| Compound | Functional | Remark | Result |
|---|---|---|---|
| Ru$_{2}$P deposited on Si(110) | r²SCAN | - | energy per unit interface area 0.15 J/m^2 |
| P63/mmc Al5C3N(0001) on P63/mmc InGaO3(0001) | r²SCAN+rVV10 with HSE06 band edges | - | band offset VBM(Al$_{5}$C$_{3}$N) − VBM(InGaO$_{3}$) 3.91 eV; band offset CBM(Al$_{5}$C$_{3}$N) − CBM(InGaO$_{3}$) 2.92 eV |
| Pm-3m LaMg(110) on Pnma SrIn2O4(001) | r²SCAN+rVV10 | - | shortest nearest-neighbor distance across the interface 1.98 Å; interface dipole potential step ΔV 0.21 eV |
| P-6m2 NbN(10-10) on C2/m Ga2O3(100) | r²SCAN+rVV10 | this method failed a lab check: work of separation | work of separation per unit area 2.27 J/m^2 |